Computed values

ordered Ta<sub>1.5</sub>Nb<sub>0.5</sub>Rh<sub>2</sub>In (space group Amm2) was studied in r2SCAN+rVV10 (remark: doubtful: it includes the strain energy of another functional's geometry), where its energy of mixing from Ta2Rh2In and Nb2Rh2In in the I4/mmm structure equals 1.796 meV/atom.
ordered Ta<sub>0.5</sub>Nb<sub>1.5</sub>Rh<sub>2</sub>In (space group Amm2) was studied in r2SCAN+rVV10 (remark: doubtful: it includes the strain energy of another functional's geometry), where its energy of mixing from Ta2Rh2In and Nb2Rh2In in the I4/mmm structure equals 2.460 meV/atom.